Simulation summary

cubic Ir1 Rh1 Sn1 Zn1 in F4̄3m
functional: GGA-PBEsol
density of states within about 0.2 eV of the Fermi level: 0.546 states/eV per atom
mean Fermi velocity: 3.984 10⁵ m/s
Drude plasma energy (mean over directions): 5.034 eV
resistivity times mean free path, ρλ (mean over directions): 13.73 10⁻¹⁶ Ω m²